DFT results

r2SCAN+rVV10 gives a C atom (in C4F5; bonded to 2 C and F; C-C 1.33 to 1.43 Å, C-F 1.36 Å) of reacted hexafluorobutadiene (split into F (on Hf) and C4F5 (on O)) on hydroxylated monoclinic HfO2(-111), with 2.3 terminal OH, 2.3 bridging OH and 2.3 H2O per nm² (coverage 0.76 per nm²) (remark: other products may be lower) a height above the adsorbate-free surface's top heavy atom of 2.9 Å.

r2SCAN+rVV10 gives an N atom (in C6H18N3Si; bonded to 2 C and Si, and to Si of the surface; N-C 1.49 to 1.50 Å, N-Si 2.02 Å, N-surface Si 1.81 Å) of reacted SiH(NMe2)3 (split into C6H18N3Si (on N and Si) and H (on N)) on bare β-Si3N4(0001) (coverage 0.67 per nm²) (remark: the surface is metastable, as it has a lower form; other products may be lower) a height above the adsorbate-free surface's top heavy atom of 1.3 Å.